Computed values

[r2SCAN-L] fluorite-type purple gold, -1.2% biaxial strain in the (001) plane: calculated band gap = 0.00 eV; vs measured: unstrained AuAl2 (Fm-3m): band gap = 0 eV (a metal, no gap)
[optB88-vdW] Hf4Au4InGa3 (No. 215), at 3 GPa: calculated band gap = 0.57 eV
[r2SCAN] KHF (No. 12): calculated band gap = 6.96 eV
[SCAN0] MgZnPbSnS4 (P2/m), +2.4% uniaxial strain along [010], other dimensions held: calculated band gap = 1.33 eV
[HSE06] GaAlB3N5 (No. 160), at 10 GPa: calculated band gap = 3.49 eV
[rVV10] Bi2GeSb2Te7 (No. 164): calculated band gap = 0.26 eV
[LDA] TaWMo4 (No. 65): calculated band gap = 0.00 eV
[HSE06] SrPdMg (No. 187): calculated band gap = 0.00 eV
[HSE06] AlBNP (P3m1), -2% uniaxial strain along [1-100]: calculated band gap = 1.90 eV
[OFR2] Ge2Bi2S2Te3 (No. 160): calculated band gap = 0.56 eV
[r2SCAN+SOC] Ta5NbC4 (No. 83), at 3 GPa: calculated band gap = 0.00 eV
[HSE06] Ni2Ga2Al (P-3m1), -1% biaxial strain in the (0001) plane: calculated band gap = 0.00 eV
[B3PW91] δ-lithium aluminum oxide: calculated band gap = 8.42 eV
[HSE06] InScO3 (No. 194), on the lattice of InGaO3: calculated band gap = 4.63 eV
[HSE06] InGaAl2N4 (No. 111), +1.6% biaxial strain in the (110) plane: calculated band gap = 2.87 eV
[OFR2] Y2AuCu (Amm2): calculated band gap = 0.00 eV
[SCAN+rVV10] Y2O3 (Pbcn): calculated band gap = 4.86 eV; vs measured: Y2O3 (Ia-3): band gap = 5.6 eV (approximate)
[HSE06] CaFeCoSiP (Imm2): calculated band gap = 0.00 eV
[mBJ] half-Heusler TiIrAs, +1% biaxial strain in the (001) plane: calculated band gap = 1.17 eV
[PBEsol] In3AlAs2Sb2 (No. 156), +2% uniaxial strain along [0001]: calculated band gap = 0.00 eV
[HSE06] Rb2FeBr4 (No. 139) (remark: not the ground state): calculated band gap = 3.23 eV
[HSE06] MgYScPt2 (No. 119), +1.5% biaxial strain in the (001) plane: calculated band gap = 0.00 eV
[r2SCAN+SOC] CaLaNiCu (No. 38), -3% uniaxial strain along [001]: calculated band gap = 0.00 eV
[HSE06] MgInBr2Cl (No. 123): calculated band gap = 3.55 eV
[AM05] HgPbF6 (No. 148), on the lattice of HgSnF6: calculated band gap = 1.33 eV
[PBE0] KNaLi2Be4SbP3 (No. 8): calculated band gap = 1.87 eV
[HSE06] calcium bismuthide (No. 164): calculated band gap = 0.83 eV
[DD-r2SCANH] Fr2Na3Cl5 (C2/m): calculated band gap = 7.81 eV
[r2SCAN] Cd3WN4 (No. 121): calculated band gap = 1.30 eV
[HSE06] CdAg (R-3m): calculated band gap = 0.00 eV; vs measured: CdAg (Pm-3m): band gap = 0 eV (metallic, no gap)
[TASK] Li2TiN2 (P-3m1): calculated band gap = 1.47 eV
[HSE06] titania(B) (No. 12), +1.5% uniaxial strain along [001]: calculated band gap = 4.34 eV; vs measured: TiO2 (TiO2 (B), C2/m): band gap = 3.0 eV (n-type)